Computed values

compound, space group, functional, result
Ti₂TaSn, Cmcm, r2SCAN, mean Bader basin volume (Ti) 11.9 Å³; mean Bader basin volume (Ta) 22.1 Å³; mean Bader basin volume (Sn) 25.5 Å³
RhIrZnSn, F4̄3m, r2SCAN, formation energy -0.35 eV/atom